Heusler Zr₂TiAl
functional: r2SCAN
phonon free energy at 50 K: 32 meV per atom
phonon free energy at 100 K: 28 meV per atom
phonon free energy at 200 K: 10 meV per atom
phonon free energy at 298 K: -19 meV per atom
phonon free energy at 600 K: -150 meV per atom
phonon free energy at 1000 K: -383 meV per atom